An O atom (bonded to 1 Ga and 3 Zn; 2.85 Å from the defect) at an O vacancy (charge +2; the missing O was bonded to 3 In and 1 Ga; nearest metals In at 2.2 Å, Ga at 2.4 Å, In at 2.4 Å, In at 2.6 Å and Ga at 3.4 Å) in a-InGaZnO4 was studied in r²SCAN (remark: such values missed their lab check; a learned potential made the glass), where its C_Q (e²qQ/h) of ¹⁷O equals -4.42 MHz and its η_Q equals 0.60.